Calculated properties

reaction Co(iPr-amd)2* → Co(CH3CH(CH2)NC(CH3)NCH(CH3)CH3)(iPr-amd)* + H* on Al/Co-terminated CoAl(110), iPr-amd: N,N'-diisopropylacetamidinate
functional: RPBE//rev-vdW-DF2
remark: this method puts whole depositions too far uphill; the program warned about an electronic state; may be bound too weakly, as this method favours another spin
ΔE_rxn (species adsorbed separately): -0.44 eV

clean (100)-oriented TiN surface, reaction MoO2Cl2 → MoO2Cl* + Cl* at a full inhibitor layer of benzotriazole (bound by benzotriazole → C6H4N3* + ½ H2; 5.0 per nm²), 1.78 nm² supercell
functional: optB88-vdW//r2SCAN+rVV10
remark: not checked against measurements
ΔE, separated reactants → adsorbed products: 0.70 eV

the reaction SiH3Cl* → SiH3* + Cl* on Ni-terminated δ-Ni2Si(100) (axes b < a < c)
functional: RPBE//rev-vdW-DF2
remark: not checked against measurements
ΔE_rxn (species adsorbed separately): -0.43 eV

pristine (0001) facet of α-Al2O3, etch step F2(g) → F (on 1 Al) + F (on 1 O) (F2 breaking its F-F bond), 1.37 nm² surface cell
functional: rev-vdW-DF2//r2SCAN+rVV10
remark: not checked against measurements
E_rxn (product minus isolated reactants): -3.08 eV

reaction ring-C6* → chain-C6* on Si-terminated MnP-type RhSi(011) (axes b < a < c), chain-C6: a chain of bare carbon atoms, ring-C6: a ring of bare carbon atoms
functional: RPBE//rev-vdW-DF2
remark: not checked against measurements
ΔE_rxn (species adsorbed separately): -1.15 eV

clean Cu(111), reaction [CH3O3S]* + Ru(EtCp)2 → EtCp* + [CH3O3S]Ru(EtCp) (Ru(EtCp)2 = bis(ethylcyclopentadienyl)ruthenium) at a full inhibitor layer of methanesulfonic acid (bound by MeSO3H → CH3SO3* + ½ H2; 5.4 per nm²), 1.48 nm² supercell
functional: optB88-vdW//r2SCAN+rVV10
remark: not checked against measurements; a surface atom is drawn up, over an unknown barrier; the reference layer relaxed to a lower form
ΔE, separated reactants → separated products: 2.54 eV

clean 2×1-reconstructed Si(001) surface containing rebonded SB steps, reaction SiCl2(g) → SiCl2* (addition to dangling bonds; the Si atom bridges the two sites) at the two atoms of the upper terrace's last dimer (bare Si and bare Si), 4.73 nm² surface cell
functional: r2SCAN+rVV10
remark: not checked against measurements; the steps were kept buckled, though a level form with spins is lower in some methods
energy change on going from the separated reactants to the product: -2.68 eV

reaction Ru(EtCp)(dmpd)* → Ru(EtCp)* + dmpd* on Ru(10-11), dmpd: 2,4-dimethylpentadienyl
functional: rev-vdW-DF2
remark: this method puts whole depositions too far uphill
ΔE_rxn (species adsorbed separately): -3.43 eV

splitting of CH3OH* into CH3* and OH* on the CoSi2(111) surface with silicon as the outermost layer
functional: RPBE//rev-vdW-DF2
remark: not checked against measurements
ΔE_rxn (species adsorbed separately): -1.14 eV

dissociation of TiBr2* into TiBr* and Br* on the Si-terminated TiSi(210) surface (lattice parameters b < c < a)
functional: optB88-vdW//rev-vdW-DF2
remark: this method puts whole depositions too far uphill
ΔE_rxn (species adsorbed separately): 1.02 eV

surface reaction N2H4* + Cl* ⟶ NH2NH* + HCl* on the Mo(321) slab
functional: RPBE//rev-vdW-DF2
remark: not checked against measurements
ΔE_rxn (species adsorbed separately): 1.76 eV

the reaction Rh(CO)* → Rh* + CO* on Rh(211)
functional: RPBE//rev-vdW-DF2
remark: this method puts whole depositions too far uphill
ΔE_rxn (species adsorbed separately): -0.05 eV

the reaction RuCl2* + H* → RuCl* + HCl* on Ru/Si-terminated CsCl-type RuSi(110)
functional: rev-vdW-DF2
remark: this method puts whole depositions too far uphill
ΔE_rxn (species adsorbed separately): 1.30 eV

splitting of Al(CH3)Br* into AlBr* and CH3* on the Al3Ta(110) surface with aluminum as the outermost layer
functional: rev-vdW-DF2
remark: this method puts whole depositions too far uphill; the surface itself rearranges
ΔE_rxn (species adsorbed separately): 0.65 eV

reaction (MeCp)* + O* → cyclo[C(CH2)CHCHCHCH]* + OH* on Ir(111)
functional: optB88-vdW//rev-vdW-DF2
remark: not checked against measurements
ΔE_rxn (species adsorbed separately): -0.18 eV

amorphous HfO2, reaction Hf-O + HBr → Hf-Br + H-O of one molecule with one Hf-O bond, at one 2.08 Å bond picked for a low product, with the attacked Hf bonded to 6 O, and the leaving O to 3 Hf at angles of 111° and 139° to the bond
functional: r2SCAN+rVV10
remark: this method missed its lab check on reaction energies; a learned potential made the glass; other bonds change too; the search is unsure in glasses with a metal; the molecule falls apart with no barrier
ΔE_r with respect to the isolated gas molecule and the empty glass host (exothermic if < 0): -0.26 eV

IrF5* + AlH3F* -> IrHF5* + AlH2F* on Al/Ir-terminated IrAl (110)
functional: rev-vdW-DF2
remark: this method puts whole depositions too far uphill; a bond is so stretched that an adsorbate may be little more than its pieces
ΔE_rxn (species adsorbed separately): 0.55 eV

otherwise clean Si(001)-(2×1) with one P substituent in the nearest equivalent top site unbonded to the site, reaction SiH3* → SiH2* + H* (decomposition of an adsorbed fragment; the group's H moves to a surface Si atom that is three or more bonds from its site, and its Si atom bonds to a surface Si atom that is two bonds from its site) at the two atoms of one dimer (Si-SiH3 and Si-H), 2.36 nm² surface cell
functional: HSE06-D3(BJ)//r2SCAN+rVV10
remark: not checked against measurements; a bare dimer is flat rather than buckled in some state
ΔE_rxn: -0.54 eV
reaction energy to the product at the most stable site found: -0.83 eV

a-TiO2 (4.1 OH/nm²), reaction O-H* + RuCpEt(CO)2 → O-RuEt(CO)2* + CpH (RuCpEt(CO)2 = dicarbonyl(cyclopentadienyl)(ethyl)ruthenium), 1.46 nm² supercell
functional: r2SCAN+rVV10
remark: not checked against measurements; one patch of a glass that a learned potential made
ΔE, separated reactants → adsorbed products: -0.21 eV
ΔE, separated reactants → separated products: 0.87 eV
E(separated products) − E(separated reactants), with the surface annealed: 0.68 eV
product desorption energy: 1.08 eV

amorphous Si3N4 surface with 4.3 NH2 nm⁻² and 4.3 NH nm⁻², reaction [C2H3O2]* + WF6 → F* + [C2H3O2]WF5 at a full inhibitor layer of acetic acid (bound by AcOH + NH2* → C2H3O2* + NH3; 4.3 per nm²), less one molecule per cell,, 1.16 nm² supercell
functional: rev-vdW-DF2//r2SCAN+rVV10
remark: not checked against measurements; its edge-sharing tetrahedra may be unusually reactive; one patch of a glass that a learned potential made; the by-product is still bonded; the slab has a lower form
E(intermediate with bound byproduct) − E(separated reactants): -0.66 eV

bond cleavage in CHNH* yielding CNH* and H* on the Mo/N-terminated (001) facet of β-phase Mo2N
functional: optB88-vdW//rev-vdW-DF2
remark: not checked against measurements; the program warned about an electronic state
ΔE_rxn (species adsorbed separately): 0.16 eV

SiH2OC(CH3)(CHC(CH3)(O))* → acac* + SiH2* on the Si-terminated NiSi2(111) surface, acac: acetylacetonate
functional: optB88-vdW//rev-vdW-DF2
remark: not checked against measurements
ΔE_rxn (species adsorbed separately): 0.71 eV

Al(CH3)* + H* → Al* + CH4* on Al/Rh-terminated RhAl(110)
functional: rev-vdW-DF2
remark: this method puts whole depositions too far uphill
ΔE_rxn (species adsorbed separately): 0.73 eV

CH(a) → C(a) + H(a) over the Al/Ni-terminated NiAl(110) facet
functional: rev-vdW-DF2
remark: not checked against measurements
ΔE_rxn (species adsorbed separately): 0.27 eV